Ta2NiOs3Rh2 (P4mm) was studied in DFT (r2SCAN), where its magnetization M equals 0.00 μB per atom.
Within RPA, on RPBE's structures, the (001) Li2MgPd2 surface (I4/mmm) (sites: 2) is found to have a ΔE_H* (RPA) of -0.33 eV, an adsorption energy of CO in the random phase approximation of -0.14 eV and an adsorption energy difference (H minus CO) in the random phase approximation of -0.19 eV.
the (102) Ac2MgHfTe6 surface (P2_1/c) was studied in r2SCAN+rVV10, where its ionization potential (IP) equals 4.54 eV.
CsHf5Zr4N10 (R-3m) was studied in DFT (r2SCAN), where its shear modulus μ equals 131 GPa and its Young's modulus of elasticity equals 325 GPa.